{"formula": "4H-SiC", "case": "Si_C-P_C complex, 4H, q = +1, Cs symmetry", "xc": "PBEsol at r2SCAN's lattice", "mean Si–Si distance (defect Si to 4 neighbours) [Å]": 2.153}